With r2SCAN+rVV10, we obtain for YIr$_2$Si$_2$ in I4/mmm, no. 139 a width of the photon-energy interval showing hyperbolic behaviour of 0.00 eV, a CIELAB chroma C*$_{ab}$ of 6, a lightness in CIE L*a*b* colour space of 74, a colour coordinate a* of 4, a b* (yellowness/blueness) of 4 and a minimum principal-axis plasma energy ħω_p,min of 3.88 eV. Calculations on Y$_3$CdC in Pm$\bar{3}$m, no. 221 with r2SCAN+rVV10 yield a width of the photon-energy interval showing hyperbolic behaviour of 0.00 eV, a CIELAB chroma C*$_{ab}$ of 10, a lightness in CIE L*a*b* colour space of 72, a colour coordinate a* of -2, a b* (yellowness/blueness) of -10 and a minimum principal-axis plasma energy ħω_p,min of 1.97 eV. Calculations on InTaS$_2$ in P$\bar{6}$m2, no. 187 with r2SCAN+rVV10 yield a width of the photon-energy interval showing hyperbolic behaviour of 0.21 eV, a CIELAB chroma C*$_{ab}$ of 6, a lightness in CIE L*a*b* colour space of 68, a colour coordinate a* of 3, a b* (yellowness/blueness) of 6 and a minimum principal-axis plasma energy ħω_p,min of 2.91 eV. With r2SCAN+rVV10, we obtain for 2H-niobium diselenide in P6$_3$/mmc, no. 194 a width of the photon-energy interval showing hyperbolic behaviour of 0.00 eV, a CIELAB chroma C*$_{ab}$ of 6, a lightness in CIE L*a*b* colour space of 66, a colour coordinate a* of -1, a b* (yellowness/blueness) of -6 and a minimum principal-axis plasma energy ħω_p,min of 1.42 eV. Calculations on ScNbB4 in P6/mmm with r²SCAN yield a width of the photon-energy interval showing hyperbolic behaviour of 0.00 eV, a CIELAB chroma C*$_{ab}$ of 3, a lightness in CIE L*a*b* colour space of 78, a colour coordinate a* of 0.00, a b* (yellowness/blueness) of 3 and a minimum principal-axis plasma energy ħω_p,min of 3.63 eV. With r²SCAN, we obtain for Pd$_6$SbTe$_2$ in I4mm, no. 107 a width of the photon-energy interval showing hyperbolic behaviour of 0.00 eV, a CIELAB chroma C*$_{ab}$ of 11, a lightness in CIE L*a*b* colour space of 81, a colour coordinate a* of 0.00, a b* (yellowness/blueness) of 11 and a minimum principal-axis plasma energy ħω_p,min of 1.58 eV. With r²SCAN, we obtain for MgPdSn in P4/nmm, no. 129 a width of the photon-energy interval showing hyperbolic behaviour of 0.00 eV, a CIELAB chroma C*$_{ab}$ of 29, a lightness in CIE L*a*b* colour space of 79, a colour coordinate a* of 3, a b* (yellowness/blueness) of 29 and a minimum principal-axis plasma energy ħω_p,min of 5.87 eV. With r2SCAN+rVV10, we obtain for CaPd$_2$CuAs in P4/nmm, no. 129 a width of the photon-energy interval showing hyperbolic behaviour of 0.00 eV, a CIELAB chroma C*$_{ab}$ of 6, a lightness in CIE L*a*b* colour space of 80, a colour coordinate a* of -3, a b* (yellowness/blueness) of 5 and a minimum principal-axis plasma energy ħω_p,min of 2.74 eV. With r²SCAN, we obtain for YNi$_2$Zn in Fm$\bar{3}$m, no. 225 a width of the photon-energy interval showing hyperbolic behaviour of 0.00 eV, a CIELAB chroma C*$_{ab}$ of 3, a lightness in CIE L*a*b* colour space of 81, a colour coordinate a* of -2, a b* (yellowness/blueness) of -2 and a minimum principal-axis plasma energy ħω_p,min of 6.05 eV. With r2SCAN+rVV10, we obtain for Zr4NCl6 in P-3m1 a width of the photon-energy interval showing hyperbolic behaviour of 0.46 eV, a CIELAB chroma C*$_{ab}$ of 11, a lightness in CIE L*a*b* colour space of 69, a colour coordinate a* of -8, a b* (yellowness/blueness) of -7 and a minimum principal-axis plasma energy ħω_p,min of 0.00 eV. Calculations on SrAs$_2$ in I4/mmm, no. 139 with r2SCAN+rVV10 yield a width of the photon-energy interval showing hyperbolic behaviour of 3.07 eV, a CIELAB chroma C*$_{ab}$ of 6, a lightness in CIE L*a*b* colour space of 86, a colour coordinate a* of -2, a b* (yellowness/blueness) of 6 and a minimum principal-axis plasma energy ħω_p,min of 1.84 eV. Calculations on NaGa$_4$ in I4/mmm, no. 139 with r²SCAN yield a width of the photon-energy interval showing hyperbolic behaviour of 0.06 eV, a CIELAB chroma C*$_{ab}$ of 2, a lightness in CIE L*a*b* colour space of 82, a colour coordinate a* of 1, a b* (yellowness/blueness) of -2 and a minimum principal-axis plasma energy ħω_p,min of 2.91 eV.